Crystal & Space group & Case & Method & Remark & Formation energy [eV] \\
\hline
ZrN & P6₃/mmc, hexagonal & neutral Zr vacancy, 36-atom supercell, N-rich conditions & MACE-MPA-0 (machine-learned potential) & - & 0.4 \\
Ga3AlP4 & P-4m2 & neutral Al vacancy, 32-atom cell, from the pure elements & SevenNet-l3i5 (machine-learned potential) & - & 3.6 \\
KBr & Pm-3m & neutral H interstitial, 32-atom cell, K-rich & r2SCAN & - & 2.5 \\
LaYO₃ & P3m1, trigonal & neutral O vacancy (site 8 of 9), 45-atom cell, chemical potentials of the pure elements & PBE & doubtful: it includes the strain energy of another functional's geometry & 6.2 \\
CdZnSSe & P3m1 & neutral Se vacancy, 36-atom cell, from the pure elements & rSCAN & doubtful: it includes the strain energy of another functional's geometry & 3.6 \\
NaTaN₂ & R-3m, rhombohedral & neutral Na vacancy, 28-atom cell, chemical potentials of the pure elements & MS2 & doubtful: it includes the strain energy of another functional's geometry & 2.7 \\
BiSb₃S₂Te₄ & P1, triclinic & neutral Te-on-Sb antisite defect (site 2 of 3), 30-atom cell, chemical potentials of the pure elements & WC & doubtful: it includes the strain energy of another functional's geometry & 0.8 \\
Ti₂AlN & Cmcm, orthorhombic & neutral N vacancy, -0.5% biaxial strain in the (10-10) plane of the ordered structure, 32-atom supercell, referenced to the pure elements & PET-OMAD-S (machine-learned potential) & - & 5.0 \\
HfTi₃Si₈ & C222, orthorhombic & neutral Hf-on-Ti antisite defect (site 1 of 2), 24-atom cell, chemical potentials of the pure elements & LDA & - & 0.4 \\
In2GaAs2Sb & P-3m1 & neutral Sb vacancy, under -0.8% of biaxial strain in the (0001) plane (on the ordered crystal's own axes), 24-atom cell, from the pure elements & PBE+D3(BJ) & doubtful: it includes the strain energy of another functional's geometry & 0.5 \\
CoNi₃Si₈ & C2/m, monoclinic & neutral Ni vacancy (site 1 of 2), 36-atom cell, chemical potentials of the pure elements & PBE & - & 2.5 \\
SnSi₂Ge₃ & P3m1, trigonal & neutral Si vacancy (site 2 of 2), 24-atom cell, chemical potentials of the pure elements & r2SCAN & - & 2.5 \\
BeCd₃S₂Se₂ & P3m1, trigonal & neutral S vacancy (next to 4 Cd), 32-atom cell, chemical potentials of the pure elements & PBEsol & - & 2.6 \\
hexagonal GeSb4Te7 & P-3m1 & neutral Sb vacancy (site 2 of 2), 36-atom cell, from the pure elements & rVV10 & - & 1.6 \\
Fe₃AlH & Pm-3m, cubic & neutral Fe vacancy, 40-atom cell, chemical potentials of the pure elements & PBEsol & - & 1.2 \\
Au₃AgIn & P3m1, trigonal & neutral Au vacancy (next to 2 Ag, 6 Au and 3 In), 30-atom cell, chemical potentials of the pure elements & PBE & - & 0.7 \\
HfSiO₄ & I4₁/amd, tetragonal & neutral Si vacancy, 36-atom cell, chemical potentials of the pure elements & AM05 & doubtful: it includes the strain energy of another functional's geometry & 15.2 \\
In₄PAs₂Sb & R3m, rhombohedral & neutral As vacancy (site 2 of 2), 32-atom cell, chemical potentials of the pure elements & PBE & - & 2.1 \\
CdMgS₂ & P3m1, trigonal & neutral interstitial O atom, 36-atom cell, chemical potentials of the pure elements & r2SCAN+D4 & - & -0.6 \\
GaBSb₂ & P-4m2, tetragonal & neutral native B interstitial, 32-atom cell, chemical potentials of the pure elements & BLYP & doubtful: it includes the strain energy of another functional's geometry & 2.4 \\
Cd₂HgS₂Se & P3m1, trigonal & neutral Hg-on-Se antisite defect, +1.6% biaxial strain in the (0001) plane of the ordered structure, 24-atom supercell, referenced to the pure elements & PBE & - & 2.0 \\
MoSi₄C₅ & P3m1, trigonal & neutral native Si interstitial, 40-atom cell, chemical potentials of the pure elements & PBEsol & - & 1.7 \\
CdZnO₂ & P3m1, trigonal & neutral Cd vacancy, 36-atom cell, chemical potentials of the pure elements & PBEsol & - & 4.6 \\
PdCu₃ & P4/mmm, tetragonal & neutral Pd vacancy, Pd-rich chemical potentials, 32 atoms per supercell, biaxial ε∥ = -2% in (001) & SevenNet-0 (machine-learned potential) & - & 1.2 \\
alpha-NaFeO2-type KBiS₂ & - & neutral S vacancy, 28-atom cell, chemical potentials of the pure elements & r2SCAN & - & 2.5 \\
graphite (C) & P63/mmc & neutral Li interstitial, 48-atom cell, from the pure elements & LDA & doubtful & -0.2 \\
LaPd₅ & P6/mmm, hexagonal & neutral Pd vacancy (8-fold site), 36-atom supercell, Pd-rich conditions & PBEsol & doubtful & 1.6 \\
Bi₃Te₂Se & P3m1, trigonal & neutral Bi vacancy (site 2 of 6), 36-atom cell, chemical potentials of the pure elements & PBEsol+D3 & doubtful: it includes the strain energy of another functional's geometry & 2.1 \\
Zr₂CO & R-3m, rhombohedral & neutral C vacancy, 28-atom cell, chemical potentials of the pure elements & PBEsol & - & 2.8 \\
SnSi3 & R3m & neutral Cu interstitial, 28-atom cell, Si-rich & AM05 & - & 1.1 \\
ZrTiGe2Si2 & F222 & neutral Zr-on-Ti antisite, 36-atom cell, from the pure elements & PBE & - & -0.3 \\
Na₃Ag₃O₂I₂ & P-4m2, tetragonal & neutral Ag vacancy (10-fold site), 30-atom cell, chemical potentials of the pure elements & PBE & doubtful: it includes the strain energy of another functional's geometry & 0.7 \\